DFT results

Q: What does r2SCAN meta-GGA give for the (0001) face of CaY3H6 (space group #166)?
A: The surface energy is 0.53 J/m².

Task: estimate the r2SCAN meta-GGA result for the (010) surface of K3AsS4 (space group Pnma).
Answer: surface energy 0.23 J/m²

Task: estimate the r2SCAN meta-GGA result for the (201) face of HfPd6Ga (space group #123).
Answer: surface energy 1.63 J/m²

Task: estimate the r2SCAN meta-GGA result for the (021) surface of V5O6 (space group C2/m).
Answer: surface energy 1.66 J/m²

Task: estimate the r2SCAN meta-GGA result for the (111) surface of FeSi2 (space group Fm-3m).
Answer: surface energy 1.48 J/m²

Q: What does r²SCAN+rVV10 give for the (101) face of ordered Hg0.5Cd0.5Ge0.5Si0.5P2 (space group #82) (remark: may be polar)?
A: The surface energy is 1.01 J/m².

Q: What does r2SCAN meta-GGA give for the (113) face of TiMnH (space group #123)?
A: The surface energy is 2.07 J/m².

Q: What does r²SCAN+rVV10 give for the (001) face of K6Hg3PbSn2 (space group #63)?
A: The surface energy is 0.16 J/m².